Li₃Pb in Fm3̄m, no. 225
functional: PW91
density of states within about 0.4 eV of the Fermi level: 0.311 states/eV per atom